r2SCAN meta-GGA run on Y4Zr3O12(111) (space group No. 2) finished: adsorption energy of whole H2O in the try's functional = -0.87 eV